Simulation summary

crystal; space group; functional; width of hyperbolic range [eV]; mean interband ε2 from 800 to 2500 nm
Cu2ZnMnS4; I-42m; r2SCAN; 0.00; 11